Calculations on Ba2LiAg3In4 (P-4m2) with PET-OMat-S (machine-learned potential) yield a volume of 28.0 Å³ per atom.
With HISS, we obtain for the (100) facet of Sr2CoTcO6 (strontium cobalt technetium oxide) (I4/m, #87) (5.5 Å film) (remark: not the ground state; doubtful: this k-mesh is coarse for a metal) an electron affinity of 3.64 eV.
Calculations on the neutral Pb_{Te} defect (site 4 of 4) in Pb5SnTe6 (lead tin telluride) (P2/m, #10) (24-atom cell, from the pure elements) with hybrid DFT (HSE06) (remark: doubtful: it includes the strain energy of another functional's geometry) yield a formation energy of 2.55 eV.
With r2SCAN+SOC, we obtain for the Bi_{Sn} defect in Au4In2SnSb (gold indium tin antimonide) (I4/mmm, #139) (1 in 4) (remark: doubtful: it includes the strain energy of another functional's geometry) a substitution energy of 0.40 eV.
With DFT (PBEsol), we obtain for PdNi2Si4 (palladium nickel silicide) (R-3m, #166) a volume of 13.5 Å³ per atom.
Calculations on RbLiZnO2 (rubidium lithium zinc oxide) (C2/m, #12) with r2SCAN+D4 yield a formation energy of -1.71 eV per atom.
With DFT (LDA), we obtain for the Fe-Pt-Ni compound FePt4Ni4 (I4/mmm, #139) a net magnetic moment of 0.72 μB per atom.
With DFT (PBEsol), we obtain for the (110) surface of HfV2O6 (C2/m) (9.7 Å film) a largest spin moment on one atom of 0.790 μB.